First-principles data

Crystal, Case, Functional, Remark, Lower limit of log10 of the uptake rate on Mo(110) over that on SiO2 (150 °C), Lower limit of log10 of the uptake rate on Mo(110) over that on SiO2 (250 °C), Lower limit of log10 of the uptake rate on Mo(110) over that on SiO2 (350 °C), Upper limit of log10 of the uptake rate on Mo(110) over that on SiO2 (150 °C), Upper limit of log10 of the uptake rate on Mo(110) over that on SiO2 (250 °C), Upper limit of log10 of the uptake rate on Mo(110) over that on SiO2 (350 °C)
Mo(110) (clean) vs. a-SiO₂ (4.1 OH nm⁻²), "initial uptake of bis(tert-butylimido)bis(dimethylamido)molybdenum after the inhibitor ethanol (100 Pa; a full layer wherever it stays), precursor pressure of 10 Pa", transition-state theory on optB88-vdW//r2SCAN+rVV10 (no better than guessing on published processes), "r2SCAN+rVV10 missed its lab check on sticking probabilities; first steps on ideal surfaces, not a film's selectivity; one patch of a glass that a learned potential made; the limits are for a further step that takes 1 s or no time; the slab has a lower form; this approach missed its lab check on selectivity; uptake on Mo(110) is rough; uptake on SiO2 may be too high", -37.0, -32.1, -28.9, -20.9, -18.9, -17.5